Task: estimate the PBE0@PBE result for the (001) face of ordered Hf₀.₅Zr₀.₅O₂ [P2₁, no. 4] (5.2-Å-thick slab).
Answer: computed band gap 5.1 eV